DFT results

We ran r2SCAN on Al42C18N18S (P31m) (spin-restricted) and found that its theoretical density is 3.07 g/cc, its E_coh per atom is 5.44 eV/atom and its density of states at the Fermi level is 0.133 per eV per atom.